First-principles data

RbGeH3 (P2_1/m) by LDA => bulk elastic modulus 16 GPa